[r2SCAN+rVV10] α-cristobalite SiO₂(101) surface with 4.9 single silanol groups/nm², reaction O-SiH2Me* + NH3 → O-SiHMe(NH2)* + H2 (co-reactant's ligand exchange; following O-H* + SiH3Me → O-SiH2Me* + H2; the grafted Si is bonded to one O of the surface), 1.63 nm² supercell: TS bond length of the new Si-N bond = 1.87 angstrom, TS bond length of the new H-O bond = 1.65 angstrom, hydrogen-hydrogen distance at the transition state for the bond the reaction forms = 1.02 angstrom, saddle-point distance R(N···H) of the bond broken in the reaction = 1.06 angstrom, saddle-point distance R(O···H) of the bond broken in the reaction = 1.20 angstrom, saddle-point distance R(Si···H) of the bond broken in the reaction = 2.00 angstrom
[r2SCAN molecular dynamics] Si(111), with one H on each top Si atom, then modified (added HCl: 5.2 per nm²), recoil ejection of H from the surface, kick along the outward normal to the H atom, which has 1 H-Si bond to the surface and lies 2.27 Å below the highest atom, 1.15 nm² cell at 0 K, one trajectory after a recoil of 4.203 eV: increase in potential energy at t = 39.58 fs = 3.78 eV, increase in potential energy at t = 48.86 fs = 3.73 eV
[RPBE on r2SCAN geometries] Au at an W site in a-Ni₅₅W₄₅, unweighted average over sites (remark: not checked against measurements; a learned potential made the glass; only 1 site gave a value): energy of substitution with Au and W chemical potentials taken from the bulk elements = 0.78 eV
[r2SCAN on HSE06 geometries] monoclinic HfO₂ [P2₁/c, monoclinic], C–Mg complex (C_O–Mg_Hf), charge -1, spin 1/2, on the O site with 3 Hf at a mean 2.08 Å, about C1 symmetry, nucleus: Hf with 7 O at 2.03 to 2.23 Å, 3.08 Å from the atom with the most spin (remark: this charge is never the stable one; the isotropic part lacks core polarization): ¹⁷⁷Hf Fermi contact hyperfine interaction = 32.9 MHz, ¹⁷⁷Hf dipolar HFC A_dip (A∥ = A_iso + 2A_dip) = 1.71 MHz
[HSE06-D3(BJ)//r2SCAN+rVV10] dimer-reconstructed Ge(100)-(2×1) surface with each dimer atom capped by one I, etch step (*Ge)2(*GeI)GeI + HF(g) → (*Ge)2GeIF + *GeHI (HF breaking the Ge-Ge dimer bond), 1.28 nm² surface cell (remark: not checked against measurements): initial-state adsorption energy E_ads (negative values indicate binding) = -0.21 eV, reaction energy relative to the separated reactants = 0.94 eV, reaction energy from the separated reactants to the product, at the best site found = 0.77 eV
[DD-r2SCAN] alpha-Al2O3 [R-3c], Hf on Al's site next to Mg on Al's site, in its lowest form at each charge (remark: not checked against measurements): minimum principal component of the elastic dipole tensor for q = 0 (positive = expansive) = 21.6 eV, intermediate principal elastic dipole component, charge 0 (sign convention: positive = expansive) = 24.6 eV, elastic dipole tensor, max. principal value (q = 0, > 0 for expansion) = 26.6 eV
[PBEsol on rescaled r2SCAN geometries] Mo [Im3̄m, cubic], substitutional-interstitial Ru-N pair (Ru on the Mo site), pair at 1.93 Å in a cell of 108 lattice sites, no bridging host atoms, 5 Mo in the first shell of N (remark: not checked against measurements; the interaction reaches far, so further shells and periodic images may matter): pair binding energy (positive when binding is favorable) = 0.244 eV
[HSE06 on r2SCAN geometries] amorphous ternary oxide containing gallium and zinc in a mole ratio of 2 to 1, O atom (bonded to 2 Ga and 1 Zn; to 3 Ga without the defect; 2.61 Å from the defect) at an O vacancy with one H 2.5 Å away (charge -1; as H on metal; the missing O was bonded to 2 Ga and 2 Zn; the metals nearest to the vacant site are Zn at 1.6 Å, Ga at 2.1 Å, Ga at 2.2 Å, Zn at 2.4 Å and Ga at 3.6 Å) (remark: such values missed their lab check; a learned potential made the glass; metals trap two of the electrons): nuclear quadrupole coupling constant C_Q of ¹⁷O = -5.09 MHz